Task: estimate the PBEsol result for the (100) facet of cerium nickel silicide (CeNi₂Si₂) (I4/mmm) (film 4.0 angstroms in thickness).
Answer: mean distance to the nearest neighbour 2.342 Å, distance between the film's outermost nuclei 2.362 Å and shortest distance between two atoms 2.264 Å

Task: estimate the r²SCAN result for Cr8C5P3 (C2).
Answer: volume 9.5 Å³ per atom

Task: estimate the r²SCAN result for Al₄InAsSb₄ (R3m).
Answer: hole mass (harmonic mean over directions) 0.185 m_e

Q: What does r²SCAN give for a film, in (001) orientation, of magnesium yttrium selenide (MgY₂Se₃) (~9 Å thick, indexed on the ordered crystal's axes, outermost Y replaced by Lu)?
A: The calculated band gap is 0.00 eV.

Q: What does PET-OMAD-S (machine-learned potential) give for Mo_{W} (5-fold site) in silver tungsten oxide (Ag₂W₂O₇) (P-1) (1-in-8 replacement)?
A: The substitution energy is 0.62 eV.

Task: estimate the HSE06 result for the Fe-Pt-Pd-Ni compound Fe₂Pt₂PdNi (Cm).
Answer: net moment 1.51 μB per atom

Q: What does PBEsol give for neutral Au_{Zr} in Zr-Au-Ga compound Zr₄AuGa (P4/mcc) (24 atoms per supercell, pure elements as reference)?
A: The defect formation energy is -0.02 eV.

Q: What does r²SCAN give for the (110) facet of Rh-Co-Al compound Rh₅CoAl₄ (P4/mmm) (film 4.2 angstroms in thickness)?
A: The surface energy is 2.14 J/m².

Q: What does r2SCAN+rVV10 give for cesium sodium manganese hydride (Cs₂NaMnH₆) (P-3m1)?
A: The largest spin moment on one atom is 1.723 μB.

Q: What does HSE06 give for a (110) film of MgNbCo2 (about 9 Å thick, with Ir for the outermost Co)?
A: The calculated band gap is 0.00 eV.

Q: What does HLE17 give for the (110) surface of Cd3HgSe4 (Pmc21) (11.3 Å film)?
A: The ionization potential is 7.11 eV.

Q: What does PBEsol give for the (100) surface of ErFe2Si2 (I4/mmm) (7.8 Å film)?
A: The mean distance to the nearest neighbour is 2.370 Å, the distance between the film's outermost nuclei is 6.129 Å and the shortest distance between two atoms is 2.225 Å.

Task: estimate the optB88-vdW result for neutral Fᵢ in V₂W₂S₅Se₃ (P3m1) (36-atom supercell).
Answer: density of states within about 0.4 eV of the Fermi level 0.302 states/eV per atom, spin polarisation near the Fermi level -16.00 %, net spin moment of the cell 3.075 μB and largest spin moment on one atom 0.887 μB

Task: estimate the HSE06 result for Cr_{Mo} in sodium molybdenum chloride (Na₃MoCl₆) (P-31c) (1-in-4 replacement).
Answer: calculated widest gap near the Fermi level 2.766 eV, calculated gap between filled and empty levels 2.766 eV, net spin moment of the cell 12 μB and largest spin moment on one atom 2.892 μB

Q: What does LDA give for neutral V_{S} in Al₂SSe₂ (Imm2) (45 atoms per supercell, pure elements as reference) (remark: doubtful: it includes the strain energy of another functional's geometry)?
A: The defect formation energy is 2.61 eV.

Task: estimate the BEEF-vdW result for neutral V_{Nb} (site 1 of 2) in ordered Ta₀.₂Nb₀.₈C (R-3m) (40-atom supercell).
Answer: density of states within about 0.4 eV of the Fermi level 0.326 states/eV per atom

Q: What does WC give for a neutral Ga vacancy in a sheet of GaSF (48-atom cell)?
A: The net spin moment of the cell is 3 μB and the largest spin moment on one atom is 0.475 μB.

Task: estimate the PBEsol result for the (11-20) facet of lanthanum cobalt nickel oxide (La₂CoNiO₆) (R-3) (film 5.4 angstroms in thickness).
Answer: density of states within about 0.2 eV of the Fermi level 0.527 states/eV per atom, spin polarisation near the Fermi level -67.73 % and largest spin moment on one atom 1.782 μB

Q: What does LDA give for Ru_{Pd} in L12 Cu₃Pd (Pm-3m) (1-in-8 replacement) (remark: doubtful: it includes the strain energy of another functional's geometry)?
A: The substitution energy is 1.84 eV.

Task: estimate the PBEsol result for the (001) facet of yttrium scandium indium nitride (YScInN₃) (P4/nmm) (film 13.9 angstroms in thickness).
Answer: electron affinity 3.01 eV

Q: What does SCAN+rVV10 give for barium gallium aluminum sulfide (BaGaAlS₄) (P4/nbm)?
A: The volume is 25.3 Å³ per atom.

Q: What does r2SCAN+rVV10 give for the (110) surface of Zr2Co2Sn (Cmmm) (14.9 Å film)?
A: The surface energy is 2.14 J/m².

Task: estimate the SG4 result for the (100) facet of lead tin selenide (PbSn₄Se₅) (C2/m) (film 12.2 angstroms in thickness) (remark: doubtful: the cells may differ in a second way, such as a distortion that only some of them made, so their differences needn't come from the stated change).
Answer: electron affinity 4.10 eV

Task: estimate the r²SCAN result for Sc5Ag4Sn (P4/mmm).
Answer: volume 20.5 Å³ per atom

Task: estimate the HSE06 result for a (001) film of RbNaCdO2 (about 7 Å thick (on the ordered crystal's own axes), with Cs for the outermost Rb).
Answer: ionization potential 4.19 eV

Task: estimate the HSE06 result for the (11-20) facet of calcium zirconium oxide (CaZrO₃) (R3c) (film 5.6 angstroms in thickness).
Answer: electron affinity 1.73 eV

Task: estimate the r²SCAN result for the (11-20) surface of LiBaAlF6 (P312) (5.1 Å film).
Answer: surface energy 0.57 J/m²

Q: What does r2SCAN+D3(BJ)-ATM give for a nanosheet of GaIn₇Se₅S₃ (remark: doubtful)?
A: The electron affinity is 4.18 eV.

Q: What does PBEsol give for calcium copper phosphide (CaCuP) (P6₃/mmc) (remark: doubtful: the average over energy may be far from the value at the Fermi level itself, and can even change the other way)?
A: The density of states within about 0.4 eV of the Fermi level is 0.219 states/eV per atom.

Q: What does r2SCAN-L give for yttrium ruthenium phosphide (YRu₄P₂) (P4₂/mnm) (remark: doubtful: it includes the strain energy of another functional's geometry)?
A: The energy of formation is -0.68 eV per atom.

Q: What does r²SCAN give for the (101) facet of scandium antimonide (Sc₂Sb) (P4/nmm) (film 3.7 angstroms in thickness)?
A: The surface energy is 1.47 J/m².

Q: What does r²SCAN give for the (10-10) facet of Ti-Co-Ga compound Ti₃Co₂Ga₃ (P-62m) (film 5.7 angstroms in thickness)?
A: The calculated band gap is 0.00 eV.